{"compound": "B2 CoAl", "method": "GGA-PBEsol", "E_form [eV atom⁻¹]": -0.63, "lab value": "formation enthalpy = -110.5 kJ/mol, or -0.5726 eV/atom (cubic, 298 K)"}
{"compound": "Sr2Cu2MgO2Se2", "space_group": "I4/mmm", "method": "MACE-MPA-0 (machine-learned potential)", "E_form [eV atom⁻¹]": -1.72}
{"compound": "CuAl3As2Se2", "space_group": "P-4m2, #115", "method": "r²SCAN", "E_form [eV atom⁻¹]": -0.69}
{"compound": "Ac2Sc4O8IBr", "space_group": "I4/mmm, #139", "method": "r²SCAN", "E_form [eV atom⁻¹]": -3.29}
{"compound": "BaCa3Pd6Cu2", "space_group": "R3m", "method": "r²SCAN", "E_form [eV atom⁻¹]": -0.58}
{"compound": "Co7Ga3", "space_group": "C2/m, #12", "method": "r²SCAN", "remark": "doubtful: it includes the strain energy of another functional's geometry", "E_form [eV atom⁻¹]": -0.12}
{"compound": "Hf4CB", "space_group": "I4_1md, #109", "method": "r2SCAN+rVV10", "E_form [eV atom⁻¹]": -0.54}
{"compound": "Ag2HgSiO4", "space_group": "I-4, #82", "method": "MACE-MPA-0 (machine-learned potential)", "E_form [eV atom⁻¹]": -1.20}
{"compound": "Y2BiS2", "space_group": "I4/mmm", "method": "revTPSS", "remark": "doubtful: it includes the strain energy of another functional's geometry", "E_form [eV atom⁻¹]": -1.37}
{"compound": "Fe5Pt6Mn", "space_group": "Cmmm, #65", "method": "PET-OMat-S (machine-learned potential)", "E_form [eV atom⁻¹]": -0.25}
{"compound": "AuInGeSe4", "space_group": "I-4", "method": "GGA-PBEsol", "E_form [eV atom⁻¹]": -0.27}
{"compound": "RbNiVO4", "space_group": "Pnma, #62", "method": "PBE+U", "E_form [eV atom⁻¹]": -2.01}
{"compound": "NbVRu3Si2", "space_group": "R3m, #160", "method": "AM05", "remark": "doubtful: it includes the strain energy of another functional's geometry", "E_form [eV atom⁻¹]": -0.57}
{"compound": "Y3Pd2Hg4", "space_group": "C2/m", "method": "GGA-PBEsol", "E_form [eV atom⁻¹]": -0.65}
{"compound": "KAlTe2", "space_group": "I4/mcm", "method": "GGA-PBEsol", "E_form [eV atom⁻¹]": -0.76}
{"compound": "TiGeSe", "space_group": "P4/nmm", "method": "PET-OMAD-S (machine-learned potential)", "E_form [eV atom⁻¹]": -0.87}
{"compound": "TiPtSe4", "space_group": "P2/m, #10", "method": "r2SCAN+D3(BJ)", "E_form [eV atom⁻¹]": -0.80}
{"compound": "Fe2Co2Ni3", "space_group": "Cmmm, #65", "method": "RPA@PBEsol", "remark": "doubtful: it includes the strain energy of another functional's geometry", "E_form [eV atom⁻¹]": 0.00}
{"compound": "KTlMnSnI6", "space_group": "R3, #146", "method": "r²SCAN", "E_form [eV atom⁻¹]": -1.01}
{"compound": "Pt4Al", "space_group": "I4/m, #87", "method": "PET-OMat-S (machine-learned potential)", "E_form [eV atom⁻¹]": -0.47}
{"compound": "V5MoRu4", "space_group": "P4/mmm, #123", "method": "GGA-PBEsol", "E_form [eV atom⁻¹]": -0.23}
{"compound": "V3Cr2", "space_group": "I4/mmm, #139", "method": "optB88-vdW", "remark": "doubtful: it includes the strain energy of another functional's geometry", "E_form [eV atom⁻¹]": -0.07}
{"compound": "Ag2ZnF4", "space_group": "Aem2, #39", "method": "PET-MAD-S 1.6 (machine-learned potential)", "E_form [eV atom⁻¹]": -1.63}
{"compound": "MnCoP", "space_group": "P-62m, #189", "method": "optB88-vdW", "remark": "doubtful: it includes the strain energy of another functional's geometry", "E_form [eV atom⁻¹]": -0.56}
{"compound": "SnSi2C2", "space_group": "R3m", "method": "TM", "remark": "doubtful: it includes the strain energy of another functional's geometry", "E_form [eV atom⁻¹]": 0.23}
{"compound": "Sc2HfZr3Al6", "space_group": "P1", "method": "GGA-PBEsol", "remark": "doubtful: it relaxed to a cell whose proportions differ from the given one's by over 8%", "E_form [eV atom⁻¹]": -0.44}
{"compound": "Ni2Cu7", "space_group": "Immm", "method": "r²SCAN", "E_form [eV atom⁻¹]": 0.02}
{"compound": "LuCuP2", "space_group": "P4/nmm, #129", "method": "HSE", "E_form [eV atom⁻¹]": -0.93}
{"compound": "Ti6TaAl5", "space_group": "P2/m", "method": "r²SCAN", "E_form [eV atom⁻¹]": -0.36}
{"compound": "Li2C2N2SeS", "space_group": "Pm, #6", "method": "PBEsol+D3(BJ)", "remark": "doubtful: it includes the strain energy of another functional's geometry", "E_form [eV atom⁻¹]": -0.26}
{"compound": "WMo2S2Se4", "space_group": "Cm, #8", "method": "LDA", "remark": "doubtful: it includes the strain energy of another functional's geometry", "E_form [eV atom⁻¹]": -0.81}
{"compound": "GeBiTe3", "space_group": "P-31m, #162", "method": "rev-vdW-DF2", "E_form [eV atom⁻¹]": -0.14}